{"compound": "Bi4TeSe5", "space_group": "P2/m", "method": "r2SCAN+rVV10", "ρ [g/cm3]": 7.38, "energy of cohesion [eV per atom]": 3.00}
{"compound": "orthorhombic ScTi5N3", "space_group": "Imma", "method": "r²SCAN", "ρ [g/cm3]": 4.60, "ΔE vs. competing phases [meV atom⁻¹]": 49, "energy of cohesion [eV per atom]": 6.06, "DOS at EF [per eV per atom]": 0.48}
{"compound": "monoclinic DyPt3Si2", "space_group": "C2/m", "method": "r²SCAN", "ρ [g/cm3]": 13.35, "ΔE vs. competing phases [meV atom⁻¹]": -9, "DOS at EF [per eV per atom]": 0.45}
{"compound": "Mg3Co4ZnSnGe3", "space_group": "P4/nmm", "method": "r²SCAN", "ρ [g/cm3]": 6.35, "ΔE vs. competing phases [meV atom⁻¹]": 29, "energy of cohesion [eV per atom]": 3.51, "DOS at EF [per eV per atom]": 0.47}
{"compound": "triclinic TlHf9TaO21", "space_group": "P-1", "method": "r²SCAN", "ρ [g/cm3]": 9.90, "ΔE vs. competing phases [meV atom⁻¹]": 44, "energy of cohesion [eV per atom]": 7.52}
{"compound": "SrCa15YCu31O64", "space_group": "P1", "method": "r2SCAN+U", "ρ [g/cm3]": 5.04}
{"compound": "orthorhombic Th3Sb2Te", "space_group": "Immm", "method": "r²SCAN", "ρ [g/cm3]": 9.19, "ΔE vs. competing phases [meV atom⁻¹]": 16, "energy of cohesion [eV per atom]": 5.33, "DOS at EF [per eV per atom]": 0.80}
{"compound": "orthorhombic arsenic pentoxide", "space_group": "Pnma", "method": "r²SCAN", "ρ [g/cm3]": 4.55, "ΔE vs. competing phases [meV atom⁻¹]": 372, "energy of cohesion [eV per atom]": 3.69, "lab value": "As2O5 (P212121): cohesive energy = 4.0329 eV per atom (0 K); As2O5 (phase not stated): density = 4.32 g/cm³ (described as amorphous powder)"}